DFT results

1. SrCaSn2O6 (P4/mmm): PW91 electron effective mass 0.20 electron masses
2. Al$_2$Zr$_2$O$_7$ (C2/m, #12), at 12 GPa: LDA electron effective mass 1.38 electron masses
3. vaterite CaCO$_3$ (Ama2 model), -1% biaxial strain in the (001) plane: PBE electron effective mass 2.00 electron masses
4. 3R-WS$_2$ (R3m, #160), -2.4% biaxial strain in the (0001) plane: GFN1-xTB (tight binding) electron effective mass 0.66 electron masses
5. Tl$_2$SnCl$_6$ (Fm$\bar{3}$m, #225), +1.6% biaxial strain in the (110) plane, other dimensions held: PBE electron effective mass 0.59 electron masses
6. Mg2SnGeO4 (Cm), -3% uniaxial strain along [100], other dimensions held: rev-vdW-DF2 electron effective mass 1.74 electron masses
7. marcasite-type RuAs2 (Pnnm): PBE+SOC electron effective mass 0.82 electron masses
8. ordered ZnS$_{0.75}$Se$_{0.25}$ (P3m1, #156): PBEsol electron effective mass 0.15 electron masses
9. HfGeSi$_2$O$_8$ (P3m1, #156): PBE electron effective mass 0.64 electron masses
10. TiSiO$_4$ (C2, #5): PBE (remark: doubtful) electron effective mass 6.15 electron masses
11. TiSi$_3$O$_8$ (R3m, #160): PBEsol (remark: doubtful) electron effective mass 4.48 electron masses
12. Sn3SSe5 (P3m1): LDA electron effective mass 0.28 electron masses